Task: estimate the the bands' velocities (r2SCAN, with PBEsol's spin-orbit correction) result for orthorhombic IrTiZr (#74).
Answer: ħω_p (r2SCAN, incl. any SOC correction) 3.30 eV

Q: What does QSGW with the vertex give for NaInGeSe4 (I-4)?
A: The vertex-corrected QSGW band gap is 3.24 eV and the lowest direct QP bandgap (QSGW incl. vertex correction) is 3.24 eV.

Q: What does Boltzmann equation in r2SCAN give for trigonal InPd2Se3 (#164)?
A: The wave-like tunneling fraction of the lattice thermal conductivity at room temperature calculated with r2SCAN is 11.8 % and the mode-averaged phonon linewidth normalized by frequency at room temperature with the r2SCAN meta-GGA is 2.6 %.

Q: What does r2SCANh give for monoclinic AlGaO3?
A: The formation energy from the elements is -2.7 eV/atom.

Q: What does Boltzmann equation in PET-MAD, on a structure that the potential relaxed and DFT didn't, with Ga's mass set to 50.9 give for In3GaO6 (Ia-3) (temperature: 300, mass of: Ga, mass: 50.9)?
A: The average κL at room temperature (MLIP, BTE, one element's mass modified) is 7.63 W m-1 K-1, the maximum directional κ_lat at room temperature from the phonon BTE with an ML potential and an artificial mass for one element is 7.63 W m-1 K-1, the lattice thermal conductivity along the least conductive direction at room temperature (BTE, machine-learned potential, atomic mass of one element changed) is 7.63 W m-1 K-1, the lattice thermal conductivity anisotropy ratio κ_max/κ_min at room temperature (BTE, machine-learned potential, one element's mass changed) is 1.00, the directionally averaged lattice thermal conductivity of the isotopically pure crystal at room temperature from the Boltzmann transport equation using a machine-learned interatomic potential, with a modified mass for one element is 7.63 W m-1 K-1 and the mean relative phonon linewidth at room temperature (BTE, machine-learning potential, one element's mass changed) is 2.24 %.

Q: What does DFT (r2SCAN) give for trigonal Co2Fe7 (#164)?
A: The formation energy from the elements is -0.1 eV/atom.

Q: What does r2SCAN+rVV10 give for trigonal HgRu2Y3 (#164)?
A: The incompressibility is 106 GPa.

Q: What does DFT (r2SCAN) give for the (101) surface of Mg2Zn3Se5 (C2)?
A: The surface formation energy is 0.5 J m-2.